Calculated properties

Within DFT (PBEsol), S diffusion along the coincidence interface of Ru(0001) with Si-terminated 3C-SiC(111) (4:3 heterointerface supercell, azimuthal angle 30°, misfit strain of 1.4% and 1.4% accommodated in SiC) (remark: the same calculation in r2SCAN missed its lab check; an idealized interface) is found to have an E_m(S_Ru–V_Ru) along [2-1-10] of 1.35 eV, an E_m(S_Ru–V_Ru) along [01-10] of 1.35 eV, a migration activation energy E_m of interstitial(cy) S parallel to [2-1-10] of 0.79 eV and a migration activation energy E_m of interstitial(cy) S parallel to [01-10] of 0.79 eV.